Computed values

When ScRuAl3 (space group Pm-3m) is calculated with r2SCAN, the electronic density of states at the Fermi level N(E_F) is 0.28 per eV per atom.

When Sc2Pd3Si5 (space group Ibam) is calculated with r2SCAN, the electronic density of states at the Fermi level N(E_F) is 0.30 per eV per atom.

We ran r2SCAN on BaMg3Ga2 (space group Immm) and found that its electronic density of states at the Fermi level N(E_F) is 0.35 per eV per atom.

When HfZr2Sn2 (space group P4/mbm) is calculated with r2SCAN, the electronic density of states at the Fermi level N(E_F) is 0.70 per eV per atom.

We ran r2SCAN on Y4Mg5Ag (space group C2/m) and found that its electronic density of states at the Fermi level N(E_F) is 0.72 per eV per atom.

We ran r2SCAN on BaCuAuP (space group P4/nmm) and found that its electronic density of states at the Fermi level N(E_F) is 0.44 per eV per atom.

We ran r2SCAN on ZrCrCo4 (space group F-43m) and found that its electronic density of states at the Fermi level N(E_F) is 1.19 per eV per atom.

We ran r2SCAN on Rb2LaF6 (space group P-62m) and found that its electronic density of states at the Fermi level N(E_F) is 1.03 per eV per atom.

When BaAu2Zn2 (space group I4/mmm) is calculated with r2SCAN, the electronic density of states at the Fermi level N(E_F) is 0.41 per eV per atom.

When Pd12Cu3Sn (space group P4/mmm) is calculated with r2SCAN, the electronic density of states at the Fermi level N(E_F) is 1.05 per eV per atom.

We ran r2SCAN on Y3Pd20Ge6 (space group Fm-3m) and found that its electronic density of states at the Fermi level N(E_F) is 0.38 per eV per atom.

We ran r2SCAN on CaMnNiGe2 (space group I-4m2) and found that its electronic density of states at the Fermi level N(E_F) is 0.39 per eV per atom.

We ran r2SCAN on ScAuAl2 (space group Cmcm) and found that its electronic density of states at the Fermi level N(E_F) is 0.32 per eV per atom.

When MnFe2B4 (space group Immm) is calculated with r2SCAN, the electronic density of states at the Fermi level N(E_F) is 0.26 per eV per atom.

When Zn4InSn (space group F-43m) is calculated with r2SCAN, the electronic density of states at the Fermi level N(E_F) is 0.39 per eV per atom.

We ran r2SCAN on Ba2Pt2Sn (space group Immm) and found that its electronic density of states at the Fermi level N(E_F) is 0.52 per eV per atom.

When SrZnOsO5 (space group P-1) is calculated with r2SCAN, the electronic density of states at the Fermi level N(E_F) is 0.26 per eV per atom.

When Am5Ta2O12 (space group C2/m) is calculated with r2SCAN, the electronic density of states at the Fermi level N(E_F) is 0.38 per eV per atom.

When VPt12Al3 (space group P4/mmm) is calculated with r2SCAN, the electronic density of states at the Fermi level N(E_F) is 0.63 per eV per atom.

When Y2ZrRh2 (space group Immm) is calculated with r2SCAN, the electronic density of states at the Fermi level N(E_F) is 0.87 per eV per atom.

When SrY2In3 (space group P4/mmm) is calculated with r2SCAN, the electronic density of states at the Fermi level N(E_F) is 0.60 per eV per atom.

When NiPt2Zn8 (space group Immm) is calculated with r2SCAN, the electronic density of states at the Fermi level N(E_F) is 0.25 per eV per atom.

When TiMo (space group Imma) is calculated with r2SCAN, the electronic density of states at the Fermi level N(E_F) is 1.11 per eV per atom.

When BaPd2Sn5 (space group Immm) is calculated with r2SCAN, the electronic density of states at the Fermi level N(E_F) is 0.42 per eV per atom.